Computed values

compound & method & nearest surface Hf distance from adsorbate Cl [Å] & length of the longest C-H bond within the adsorbed species [Å] & adsorbate C–Cl bond length [Å] \\
\hline
Hf/N-terminated HfN(100) with adsorbed CH$_{3}$Cl & rev-vdW-DF2 & 2.76 & 1.10 & 1.83 \\